Simulation summary

- zinc-blende AsGa, N–Si defect pair (N_As–Si_Ga), ground-state configuration in each charge state: HSE (remark: the pair may not be bound; a charge isn't stable at this strain) charge transition level ε(+1/-1) relative to the VBM at +2% biaxial strain in the (001) plane, most favorable defect orientation 0.958 eV